Calculated properties

1. Al₂₅Hf₁₂.₅O₆₂.₅ glass, Mg_Al, mean over sites: DFT-HSE06 (remark: this method missed its lab check; a learned potential made the glass; only 1 of 6 sites gave a value) vertical level above valence band (charge -1 to 0) -0.10 eV, vertical level below conduction band (charge -1 to 0) 5.83 eV
2. amorphous ZrO2, Sc on Zr's site, mean over sites, Fermi level at the valence band's top, against hcp Sc and ω-Zr: DFT-r2SCAN (remark: the same calculation in HSE06 failed its lab check; a learned potential made the glass) formation energy (charge 0) 2.32 eV, formation energy (charge -1) 2.69 eV